First-principles data

1. Y2Zr2GaSb [No. 107]: r2SCAN on-site magnetic moment m_Zr 0.49 Bohr magnetons
2. Li4CrPu3S8 [R-3m]: r2SCAN on-site magnetic moment m_Cr 3.10 Bohr magnetons, on-site magnetic moment m_Pu 4.66 Bohr magnetons
3. Ba4MgAg [No. 123]: r2SCAN on-site magnetic moment m_Mg 0.10 Bohr magnetons, on-site magnetic moment m_Ag 0.08 Bohr magnetons
4. KNpS3 [No. 221]: r²SCAN+rVV10 on-site magnetic moment m_Np 2.31 Bohr magnetons, on-site magnetic moment m_S -0.15 Bohr magnetons